DFT results

Crystal & System & Method & Remark & Adsorption energy before reaction (negative if bound) [eV] & Reaction energy ΔE, separated reactants → product [eV] \\
\hline
hydrogen-passivated silicon (110) surface outside the reaction site & reaction H2S(g) → SH* + H* (dissociative adsorption) at two bonded surface atoms (bare Si and bare Si), 1.25 nm² surface cell & RPBE//r2SCAN+rVV10 & not checked against measurements & -0.27 & -2.08 \\